First-principles data

[DFT-LDA] a 5-layer stack of BN in Ab Bc Ab Bc Cb stacking, sites lettered from the bottom, anions in capitals (remark: not checked against measurements): separation of the closest atomic planes of layers 1 and 2 (numbered bottom to top) = 3.227 Å, separation of the closest atomic planes of layers 2 and 3 (numbered bottom to top) = 3.228 Å, separation of the closest atomic planes of layers 3 and 4 (numbered bottom to top) = 3.230 Å, separation of the closest atomic planes of layers 4 and 5 (numbered bottom to top) = 3.254 Å
[rev-vdW-DF2] a 3-layer stack of WS2 in AbA BaB AbA stacking, sites lettered from the bottom, anions in capitals (remark: not checked against measurements): separation of the closest atomic planes of layers 1 and 2 (numbered bottom to top) = 3.056 Å, separation of the closest atomic planes of layers 2 and 3 (numbered bottom to top) = 3.056 Å
[optB86b-vdW] few-layer WSe2 (5 layers, stacking order AbA-BcB-AbA-CaC-AcA), sites lettered from the bottom, anions in capitals (remark: not checked against measurements): separation of the closest atomic planes of layers 1 and 2 (numbered bottom to top) = 3.197 Å, separation of the closest atomic planes of layers 2 and 3 (numbered bottom to top) = 3.197 Å, separation of the closest atomic planes of layers 3 and 4 (numbered bottom to top) = 3.198 Å, separation of the closest atomic planes of layers 4 and 5 (numbered bottom to top) = 3.188 Å